AlInSe$_3$ monolayer, α-In$_2$Se$_3$ structure, selenium-aluminum-selenium-indium-selenium from the bottom, ref. polar phase with the 4-coordinated metal on the bottom, AbCaB stacking with both metals 6-coordinated and the central anion centred, polar-phase lattice constant by r²SCAN (remark: not checked against measurements) -> energy difference ΔE with respect to the polar phase 392.61 meV per 5-atom cell
single layer of Ga$_2$Te$_3$ adopting an α-In$_2$Se$_3$-type lattice, in a form that is polar, but stacked as AbBaC, on its own relaxed lattice by LDA (remark: not checked against measurements; rough, as the gap is nearly or fully closed; the gap closes away from the polar form, so it's sensitive to the k-mesh; the polar form is unstable) -> energy difference ΔE with respect to the polar phase 20.05 meV per 5-atom cell
α-In$_2$Se$_3$-type Al$_2$SeTe$_2$ QL, atomic order Se-Al-Te-Al-Te (bottom first), AbCaB (6-fold/6-fold, centred middle anion) vs. polar phase with 4-fold metal at bottom, variable cell by GGA-PBEsol (remark: not checked against measurements; rough, as the gap is nearly or fully closed; the gap closes away from the polar form, so it's sensitive to the k-mesh) -> energy difference ΔE with respect to the polar phase -16.03 meV per 5-atom cell
monolayer AlGaSSe$_2$ in the α-In$_2$Se$_3$ structure (bottom to top: Se-Al-S-Ga-Se), AbCaB (6-fold/6-fold, centred middle anion) vs. polar phase with 4-fold metal at bottom, variable cell by r²SCAN+rVV10 (remark: not checked against measurements; the polar form has no barrier to reversal) -> energy difference ΔE with respect to the polar phase 312.58 meV per 5-atom cell
single layer of Ga$_2$Se$_3$ adopting an α-In$_2$Se$_3$-type lattice, at -4% biaxial strain, in a form with sixfold metals and the middle anion off-centre, on the polar form's lattice by LDA (remark: not checked against measurements; the gap closes away from the polar form, so it's sensitive to the k-mesh) -> energy difference ΔE with respect to the polar phase 33.94 meV per 5-atom cell